Compound, Symmetry, System, Functional, HSE06+TS exfoliation energy [meV/Å^2]
alpha-GeS, -, "scheme: MBD-FI, parts: layers", HSE06+TS (on r2SCAN+D4's structures), 31.0
Sn3S4, C2/m, "scheme: MBD-FI, parts: layers", HSE06+TS (on r2SCAN+rVV10's structures), 27.7